Simulation summary

formula  space group  system  theory  remark  mean electronic relative permittivity  long-wavelength refractive index (mean over directions)
orthorhombic MgPb2ZnTe4  No. 25  -  PBEsol  doubtful  9.341  3.056
orthorhombic HfZrO2Se2  No. 25  pressure: 5 GPa  PBEsol  doubtful  10.85  3.293